Simulation summary

formula	case	theory	remark	height of the conduction valley at 0.21 of the Γ-to-Z distance above the conduction band minimum in the pristine host [eV]	variation with doping of Ec − E_CBM for the valley at 0.21 of the way from Γ to Z [eV]	R electron valley energy relative to the conduction band bottom in the undoped host [eV]
InAlP2 (P-4m2) with Sn on 6.25% of the In sites (6.8×10²⁰ cm⁻³)	ordered alloy, periodic array of neutral dopants, at the undoped r2SCAN lattice, no spin-orbit coupling	HSE06 on r2SCAN geometries	not checked against measurements; its carriers are neither clearly free nor bound	0.135	0.021	0.323